First-principles data

Be2AlVO6 (P-1) by r²SCAN -> atomic volume 8.4 A^3/atom